Calculated properties

[WC] (110) TaNb3 surface [Fm-3m, No. 225], 7.0-Å-thick slab (remark: doubtful: it includes the strain energy of another functional's geometry): surface energy = 2.47 J/m²
[GGA-PBEsol] (11-20) GaAlNAs surface [P3m1, No. 156], 3.6-Å-thick slab: surface energy = 0.19 J/m²